DFT results

With r²SCAN, we obtain for MgAu₆Zn₂ [P3̄m1] a Re(ε) at 633 nm of -18 and an ε″(633 nm) of 6.7.

With r²SCAN, we obtain for BaMgAu₂Ga₂ [P3̄m1] a Re(ε) at 633 nm of -0.09 and an ε″(633 nm) of 15.

Calculations on CsHgBr₃ [Pm3̄m] with r2SCAN+rVV10 yield a Re(ε) at 633 nm of 4.6 and an ε″(633 nm) of 1.5.

Calculations on CaPt₃B [P6̄m2] with r²SCAN yield a Re(ε) at 633 nm of -1.0 and an ε″(633 nm) of 30.

Calculations on Hf2GeSb [P63/mmc] with r²SCAN yield a Re(ε) at 633 nm of 14 and an ε″(633 nm) of 18.

Calculations on La₂MgIn₅ [I4/mmm] with r²SCAN yield a Re(ε) at 633 nm of -18 and an ε″(633 nm) of 22.

Calculations on Y2Pd4Ga5 [Fmmm] with r²SCAN yield a Re(ε) at 633 nm of -4.4 and an ε″(633 nm) of 18.

With r²SCAN, we obtain for HfTiSbP [P3̄m1] a Re(ε) at 633 nm of 4.8 and an ε″(633 nm) of 17.

Calculations on AcFePH [P4/nmm] with r²SCAN yield a Re(ε) at 633 nm of 6.6 and an ε″(633 nm) of 12.

Calculations on LaAu₂Si [Cmcm] with r²SCAN yield a Re(ε) at 633 nm of 4.3 and an ε″(633 nm) of 20.

Calculations on Mg₂Rh₅PtB₂ [P4/mbm] with r²SCAN yield a Re(ε) at 633 nm of -3.7 and an ε″(633 nm) of 23.

With r2SCAN+rVV10, we obtain for NbNi₂Te₃ [P2₁/m] a Re(ε) at 633 nm of 8.7 and an ε″(633 nm) of 15.